| compound | case | functional | remark | result |
|---|---|---|---|---|
| solid Hf(C11H19O2)4 (C11H19O2 has SMILES CC(C)C(=O)C=C([O-])CC(C)(C)C) | molecular crystal, space group C2/c, 2 formula units per primitive cell | PBE0-D4//rev-vdW-DF2 | the same calculation in rev-vdW-DF2 missed its lab check on differences between like compounds; melting and decomposition are ignored; this method overstates metal-organics' vapor pressures, on average over tenfold; a very soft mode may overstate the entropy and pressure | log10 of the vapor pressure in Pa (25 °C) -5.6; log10 of the vapor pressure in Pa (200 °C) 4.6; log10 of the vapor pressure in Pa (250 °C) 6.2; log10 of the vapor pressure in Pa (300 °C) 7.6; sublimation temperature at a vapor pressure of 1 Torr 414 K |
| solid Ni(S2CNEt2)2 | 2 formula units per primitive cell of the P21/c molecular crystal | rev-vdW-DF2 | this method missed its lab check on differences between like compounds; melting and decomposition are ignored; this method overstates metal-organics' vapor pressures, on average over tenfold; this functional's sublimation energies depend on the pseudopotentials | log10 of the vapor pressure in Pa (25 °C) -10.4; log10 of the vapor pressure in Pa (225 °C) 0.9; log10 of the vapor pressure in Pa (275 °C) 2.4; log10 of the vapor pressure in Pa (325 °C) 3.7; sublimation temperature at a vapor pressure of 1 Torr 538 K |
| solid Sn(OCH2tBu)2 | molecules joined by long bonds, space group P1, 2 formula units per primitive cell | PBE0-D4//rev-vdW-DF2 | the same calculation in rev-vdW-DF2 missed its lab check on differences between like compounds; melting and decomposition are ignored; this method overstates metal-organics' vapor pressures, on average over tenfold; the molecule's bonding changes as it leaves the crystal | log10 of the vapor pressure in Pa (25 °C) -10.1; log10 of the vapor pressure in Pa (225 °C) 1.3; log10 of the vapor pressure in Pa (275 °C) 2.8; log10 of the vapor pressure in Pa (325 °C) 4.0; sublimation temperature at a vapor pressure of 1 Torr 525 K |
| GeCl<sub>4</sub>(s) | 4 formula units per primitive cell of the P21/c molecular crystal | rev-vdW-DF2 | this method missed its lab check on differences between like compounds; melting and decomposition are ignored; this functional's sublimation energies depend on the pseudopotentials | log10 of the vapor pressure in Pa (-100 °C) -1.0; log10 of the vapor pressure in Pa (-50 °C) 2.2; log10 of the vapor pressure in Pa (0 °C) 4.2; log10 of the vapor pressure in Pa (25 °C) 4.9; sublimation temperature at a vapor pressure of 1 Torr 221 K |
| solid Mg2(dmamp)2(acac)2 | molecular crystal, SG P-1, 1 f.u./primitive cell | rev-vdW-DF2 | this method missed its lab check on differences between like compounds; melting and decomposition are ignored; this method overstates metal-organics' vapor pressures, on average over tenfold; this functional's sublimation energies depend on the pseudopotentials | log10 of the vapor pressure in Pa (25 °C) -5.6; log10 of the vapor pressure in Pa (100 °C) -0.5; log10 of the vapor pressure in Pa (150 °C) 1.9; log10 of the vapor pressure in Pa (200 °C) 3.8; sublimation temperature at a vapor pressure of 1 Torr 429 K |
| AsI<sub>3</sub>(s) | 2 formula units per primitive cell of the R-3 molecular crystal | r2SCAN-D4//rev-vdW-DF2 | the same calculation in rev-vdW-DF2 missed its lab check on differences between like compounds; melting and decomposition are ignored; the crystal's bond lengths may be wrong, to judge by measurements; the molecule's bonding changes as it leaves the crystal; the crystal's vibrations may need more k-points | log10 of the vapor pressure in Pa (25 °C) 1.4; log10 of the vapor pressure in Pa (150 °C) 5.3; log10 of the vapor pressure in Pa (200 °C) 6.2; log10 of the vapor pressure in Pa (250 °C) 7.0; sublimation temperature at a vapor pressure of 1 Torr 315 K |
| solid Ni(C12H28NP2Se)2 (C12H28NP2Se has SMILES CC(C)P(N=P([Se-])(C(C)C)C(C)C)C(C)C) | molecular crystal, space group P21/c, 2 formula units per primitive cell | r2SCAN+rVV10//rev-vdW-DF2 | the same calculation in rev-vdW-DF2 missed its lab check on differences between like compounds; melting and decomposition are ignored | log10 of the vapor pressure in Pa (25 °C) -15.0; log10 of the vapor pressure in Pa (275 °C) 0.7; log10 of the vapor pressure in Pa (325 °C) 2.3; log10 of the vapor pressure in Pa (375 °C) 3.6; sublimation temperature at a vapor pressure of 1 Torr 593 K |
| solid Zr2(acac)2(OiPr)6 | molecular crystal, SG P-1, 1 f.u./primitive cell | r2SCAN-D4//rev-vdW-DF2 | the same calculation in rev-vdW-DF2 missed its lab check on differences between like compounds; melting and decomposition are ignored; this method overstates metal-organics' vapor pressures, on average over tenfold; the volume may be wrong, to judge by measurements | log10 of the vapor pressure in Pa (25 °C) -2.0; log10 of the vapor pressure in Pa (100 °C) 3.0; log10 of the vapor pressure in Pa (150 °C) 5.3; log10 of the vapor pressure in Pa (200 °C) 7.1; sublimation temperature at a vapor pressure of 1 Torr 358 K |
| solid Co(C7H10N2)2(C8H5F3NO)2 (C7H10N2 has SMILES CN(C)c1ccncc1, C8H5F3NO has SMILES [O-]C(=Cc1ccccn1)C(F)(F)F) | molecular crystal, SG P-1, 1 f.u./primitive cell | PBE0-D4//rev-vdW-DF2 | the same calculation in rev-vdW-DF2 missed its lab check on differences between like compounds; melting and decomposition are ignored; this method overstates metal-organics' vapor pressures, on average over tenfold; a free molecule has an imaginary mode; a very soft mode may overstate the entropy and pressure | log10 of the vapor pressure in Pa (25 °C) -13.5; log10 of the vapor pressure in Pa (275 °C) 2.5; log10 of the vapor pressure in Pa (325 °C) 4.1; log10 of the vapor pressure in Pa (375 °C) 5.4; sublimation temperature at a vapor pressure of 1 Torr 538 K |
| solid Zn(C8H16NS2)2 (C8H16NS2 has SMILES CCCN(C(=S)[S-])C(C)CC) | molecular crystal, P21/c, Z = 4 (primitive cell), ordered model of the disordered structure | r2SCAN+rVV10//rev-vdW-DF2 | the same calculation in rev-vdW-DF2 missed its lab check on differences between like compounds; melting and decomposition are ignored | log10 of the vapor pressure in Pa (25 °C) -10.0; log10 of the vapor pressure in Pa (175 °C) 0.2; log10 of the vapor pressure in Pa (225 °C) 2.2; log10 of the vapor pressure in Pa (275 °C) 3.8; sublimation temperature at a vapor pressure of 1 Torr 496 K |
| solid Sn(C4H10Se)2Cl4 (C4H10Se has SMILES CC[Se]CC) | molecular crystal, space group P21/c, 2 formula units per primitive cell | r2SCAN+rVV10//rev-vdW-DF2 | the same calculation in rev-vdW-DF2 missed its lab check on differences between like compounds; melting and decomposition are ignored | log10 of the vapor pressure in Pa (25 °C) -8.8; log10 of the vapor pressure in Pa (175 °C) 0.4; log10 of the vapor pressure in Pa (225 °C) 2.2; log10 of the vapor pressure in Pa (275 °C) 3.7; sublimation temperature at a vapor pressure of 1 Torr 495 K |
| solid Ti2(C6H15NSi)2(NMe2)4 (C6H15NSi has SMILES CC[Si]([N-2])(CC)CC) | molecular crystal, space group P21/c, 2 formula units per primitive cell | rev-vdW-DF2 | this method missed its lab check on differences between like compounds; melting and decomposition are ignored; this method overstates metal-organics' vapor pressures, on average over tenfold; this functional's sublimation energies depend on the pseudopotentials | log10 of the vapor pressure in Pa (25 °C) -8.9; log10 of the vapor pressure in Pa (200 °C) 0.7; log10 of the vapor pressure in Pa (250 °C) 2.3; log10 of the vapor pressure in Pa (300 °C) 3.5; sublimation temperature at a vapor pressure of 1 Torr 519 K |